Calculated properties

Compound	Space group	Theory	High-frequency dielectric constant ε∞	Ionic contribution to the dielectric constant	Optical index n	Δn	sub-bandgap reflectance	Electronic part of the polarisability (αel) [Å³ per formula unit]	expt.
ST12 germanium	-	DFT (r2SCAN)	26.3	0.45	5.12	0.635	0.453	4.46	Ge (Fd-3m): electronic permittivity 16.2 (300 K), refractive index 4.0032 (at 10000 nm, low resistivity n-type)
Ba2F2Te2Zn	#115	r2SCAN and r2SCAN+rVV10	5.23	6.34	2.29	0.289	0.153	25.7	-